gas-phase dissociation ZnCl(iPr-amd)⁻ → Zn(iPr-amd)⁻ + Cl, iPr-amd: N,N'-diisopropylacetamidinato
functional: ωB97M-V//ωB97X-D3(BJ)
remark: not checked against measurements
dissociation energy D_0: 3.87 eV

gas-phase dissociative electron attachment e⁻ + GeMeEt → GeMe + C2H5⁻
functional: B2GP-PLYP-D3(BJ)//ωB97X-D3(BJ)
remark: not checked against measurements
thermochemical threshold at 0 K: 2.88 eV

β-Si3N4(0001) with 6.0 NH2 and 6.0 NH per nm², reaction N-SiH2(NEt2)* + N → N-SiH2(NEtCHMe)* + NH (hydrogen abstraction by a radical; following N-H* + SiH2(NEt2)2 → N-SiH2(NEt2)* + HNEt2; the grafted Si is bonded to one NH of the surface), 1.50 nm² cell
functional: HSE06-D3(BJ)//r²SCAN+rVV10
remark: not checked against measurements
intrinsic activation energy (adsorbed state to transition state): 0.47 eV
E(TS) − E(separated reactants): 0.46 eV
reverse energy barrier from the product state before desorption: 0.30 eV
overall ΔE‡ including the desorption step (greatest rise from any state to any that follows it): 0.47 eV

amorphous 3:1:2 indium-gallium-zinc oxide, O atom (bonded to 1 In and 2 Ga; to 1 In and 3 Ga without the defect; 2.33 Å from the defect) at an O vacancy holding one H (charge -1; as H on metal; the missing O was bonded to 2 In and 1 Ga; nearest metals In at 2.0 Å, In at 2.3 Å, Ga at 2.4 Å, Ga at 3.0 Å and Zn at 3.5 Å)
functional: DFT-r2SCAN
remark: such values missed their lab check; a learned potential made the glass; metals trap two of the electrons, and in HSE06 such forms are almost never as stable as charge +1
oxygen-17 quadrupolar coupling C_Q: 2.72 MHz
EFG tensor asymmetry: 0.74

gas-phase dissociative ionization e⁻ + SiH3(CH2SiMe3) → SiH2(CH2SiMe3) + H⁺ + 2 e⁻
functional: CCSD(T)//ωB97X-D3(BJ)
remark: not checked against measurements
thermochemical threshold at 0 K: 17.50 eV

carbon (C) in Fd-3m, cubic, uniaxial tension along [100] superimposed on a constant hydrostatic pressure of 4 GPa, other stress components relaxed, stress and strain relative to the hydrostatic state
functional: DFT-r2SCAN
lateral strain in the [010] direction at 30% elongation: 1.2 %

SiF/W(110)
functional: r²SCAN+rVV10//rev-vdW-DF2
remark: the same calculation in rev-vdW-DF2 missed its lab check
formation energy taking HF(g), SiH₄(g) and H₂(g) as reference states: -3.06 eV

reaction cyclo[CCHCHCHCH]* → cyclo[CCCHCHCH]* + H* on Mo/Si-terminated tetragonal MoSi2(110)
functional: r²SCAN+rVV10//rev-vdW-DF2
remark: the same calculation in rev-vdW-DF2 missed its lab check
activation energy from the adsorbed reactant: 0.55 eV

Si0.5Ge0.5(100)-(2×1), with one H on each dimer atom, etch step (*GeH)(*Si)2Si(OH) + H2O(g) → (*Si)2Si(OH)2 + *GeH2 (H2O breaking the Si-Ge dimer bond), at the Si that starts bonded to O at 1.66, Si at 2.35, Si at 2.36 and Ge at 2.47 Å, whose 2.47 Å bond breaks, 1.22 nm² cell
functional: rev-vdW-DF2//r²SCAN+rVV10
remark: r2SCAN+rVV10 missed its lab check on barriers; one random arrangement of the alloy
barrier height ΔE‡ above the adsorbed pre-reaction complex: 1.07 eV
ΔE‡ measured from the separated reactants: 0.66 eV
reverse activation energy: 1.55 eV

LiAg₂Ge in Fm-3m, cubic, monocrystalline with (111) top facet, current flow along [10-1], zero surface specularity
functional: r²SCAN + a Boltzmann size-effect model
remark: not checked against measurements; its bulk resistivity comes from a calculation that missed its lab check; the phonons aren't converged
ρ_film (5 nm, 295 K): 25.1 μΩ·cm
ρ_film (10 nm, 295 K): 19.0 μΩ·cm
ρ_film (20 nm, 295 K): 16.0 μΩ·cm

magnesium-doped HfO₂, monoclinic P21/c polymorph, 6.25% cation-site substitution, 3.12% of O sites vacant as compensation, εxx = εyy = 0% referred to the polar phase's (001) plane, this phase's own lowest-energy orientation, one SQS realization, Hf₃₀Mg₂O₆₂
functional: HSE06 on r²SCAN+rVV10 geometries
remark: not checked against measurements
computed band gap Eg (counting any defect levels): 5.35 eV

(Zn, Ti)-codoped w-GaN with Zn on 16.7% and Ti on 16.7% of cation sites, (0001)-oriented film at -2% biaxial strain, single Ga₃₂Zn₈Ti₈N₄₈ special quasirandom structure, monodomain
functional: DFT-r2SCAN
remark: the same calculation in r2SCAN+rVV10 missed its lab check
d33,f along the film normal: 1.43 pm/V

breakdown of Mo(CO)(NO) already adsorbed on molybdenum (110) into Mo(CO)* and NO*
functional: r²SCAN+rVV10//rev-vdW-DF2
remark: this method puts whole depositions too far uphill
reaction energy with each species adsorbed separately: 0.50 eV

YAu2Si2 in I4/mmm, averaged over orientations, single crystal with fully diffuse surfaces
functional: PBEsol + a Boltzmann size-effect model
remark: not checked against measurements; its bulk resistivity comes from a calculation that missed its lab check
ρ_film (5 nm, 295 K): 32.5 μΩ·cm
ρ_film (10 nm, 295 K): 24.7 μΩ·cm
ρ_film (20 nm, 295 K): 20.6 μΩ·cm
ρ_film (50 nm, 295 K): 18.1 μΩ·cm

amorphous In-Ga-Zn oxide (In:Ga:Zn = 2:3:1), O atom (bonded to 1 In, 2 Ga and 1 Zn at 1.85 to 2.29 Å), defect-free, quenched sample 2
functional: HSE06 on r²SCAN geometries
remark: such values missed their lab check; a learned potential made the glass
oxygen-17 quadrupolar coupling C_Q: -2.46 MHz

Si(001)-(2×1) surface terminated with hydrogen except at the reaction site, band of the Ge-H stretch of GeH2 bonded to two Si (the higher in wavenumber of 2 such; one mode per cell) at the reacting site before the step Cl* + H* → HCl(g) (with one atom from each of two neighbouring top atoms that aren't dimerised (GeH-Cl and GeH-H); each site atom also has an outer H), in-plane cell area of 2.4 nm²
functional: rev-vdW-DF2
mean length of the bonds involved in the stretch: 1.539 Å